In experiments on PdSi (Pnma), the formation enthalpy is -57.8 kJ/mol. According to PET-OMAD-S (machine-learned potential), MnP-type PdSi (Pnma) has an E_form of -0.63 eV/atom.

At the DFT (PBE) level, HfZrTi2Si2Ge2 (Pm) (2 + 2 superlattice) shows an E_form of -0.73 eV/atom.

According to DFT (PBE), CsSnICl2 (P4/mmm, #123) has an E_form of -1.34 eV/atom.

At the DFT-LDA level, ordered Hf0.5Zr0.5VSiGe (Pmm2, #25) (SL with (m, n) = (1, 1)) shows an E_form of -0.36 eV/atom.

According to r2SCAN meta-GGA, Zn4TeSSe2 (P3m1) (3 + 3 superlattice) has an E_form of -0.77 eV/atom.

At the DFT (PBEsol) level, ordered Sc0.5In0.5N (P3m1, #156) (SL with (m, n) = (2, 2)) shows an E_form of -0.89 eV/atom.

At the r2SCAN meta-GGA level, V2CAs (P63/mmc, #194) shows an E_form of -0.65 eV/atom.

As measured, MgSiO3 (α1) has a formation enthalpy of -1548.9 kJ/mol, or -3.2107 eV/atom (298 K). According to SevenNet-l3i5 (machine-learned potential), magnesium metasilicate (MgSiO3) (C2/m, #12) has an E_form of -2.57 eV/atom.

According to DFT (PBEsol), ZrNbCN (P4mm, #99) (SL with (m, n) = (4, 4)) has an E_form of -1.19 eV/atom.

According to DFT (PBE), Mn2CuCoGe2 (P-6m2, #187) has an E_form of -0.08 eV/atom.

At the PBE+D3(BJ) level, Sb2TaNbC4 (P3m1) (1 + 1 superlattice) shows an E_form of 0.70 eV/atom.

According to r2SCAN meta-GGA, ordered InP0.5Sb0.25As0.25 (P-4m2, #115) (SL with (m, n) = (2, 2)) has an E_form of -0.31 eV/atom.

At the MACE-MPA-0 (machine-learned potential) level, ordered CoNiSi1.5Ge0.5 (Pm, #6) shows an E_form of -0.47 eV/atom.

At the rev-vdW-DF2 level, a nanosheet of tungsten disulfide (WS2) shows an E_form of -0.94 eV/atom.

At the r2SCAN meta-GGA level, ordered PtS0.5Se0.5Te (P3m1, #156) (remark: doubtful: it includes the strain energy of another functional's geometry) shows an E_form of -0.35 eV/atom.

At the DFT (PBEsol) level, In3GaAl2Sb3As3 (Pmm2) (1 + 1 superlattice) shows an E_form of -0.15 eV/atom.

At the r2SCAN meta-GGA level, ordered Al0.5Ga0.5Sb0.25As0.75 (P3m1, #156) (SL with (m, n) = (2, 2)) shows an E_form of -0.44 eV/atom.

At the optB86b-vdW level, InAlO3 (Cm, #8) (remark: doubtful: it includes the strain energy of another functional's geometry) shows an E_form of -2.37 eV/atom.

According to SevenNet-0 (machine-learned potential), InGaAl2O6 (Cm) (1 + 1 superlattice) has an E_form of -2.35 eV/atom.

At the r2SCAN meta-GGA level, ThAg2 (P6/mmm, #191) shows an E_form of -0.16 eV/atom.

At the SevenNet-l3i5 (machine-learned potential) level, CsLuSeS (P21/m, #11) (SL with (m, n) = (2, 2)) shows an E_form of -1.76 eV/atom.

At the PET-MAD-S 1.6 (machine-learned potential) level, PdPtCd4Zn2 (Pmm2) (2 + 2 superlattice) shows an E_form of -0.22 eV/atom.

At the WC level, Si6GeCSn4 (Pm, #6) (SL with (m, n) = (1, 1)) (remark: doubtful: it includes the strain energy of another functional's geometry) shows an E_form of 0.25 eV/atom.

At the PET-OMAD-S (machine-learned potential) level, HfVRe (Imma, #74) shows an E_form of -0.35 eV/atom.

In experiments on WO3 (monoclinic, P21/c), the formation enthalpy is -842.7 kJ/mol (298 K). According to r2SCAN meta-GGA, tetragonal tungsten(VI) oxide (P4/nmm, #129) has an E_form of -2.30 eV/atom.

At the PET-OMAD-S (machine-learned potential) level, ordered Mg0.25Cd0.25Zn0.5Te (P3m1, #156) (SL with (m, n) = (1, 1)) shows an E_form of -0.48 eV/atom.

At the PET-MAD-S 1.6 (machine-learned potential) level, ordered Zn0.5Cd0.5TiCSe (Pmm2, #25) (SL with (m, n) = (2, 2)) shows an E_form of -0.30 eV/atom.

At the PBE+D3(BJ) level, Hf2S2TeSe (P3m1) shows an E_form of -1.38 eV/atom.

At the r2SCAN meta-GGA level, CoNiCu (P3m1) (remark: doubtful: it includes the strain energy of another functional's geometry) shows an E_form of 0.06 eV/atom.

At the MS2 level, ordered MgS0.5Te0.25Se0.25 (R3m, #160) (SL with (m, n) = (1, 1)) (remark: doubtful: it includes the strain energy of another functional's geometry) shows an E_form of -1.31 eV/atom.

According to MACE-MPA-0 (machine-learned potential), cubic barium metaplumbate has an E_form of -1.83 eV/atom.

According to PET-OMAD-S (machine-learned potential), ordered In0.5Al0.5Sb0.5As0.5 (R3m, #160) has an E_form of -0.18 eV/atom.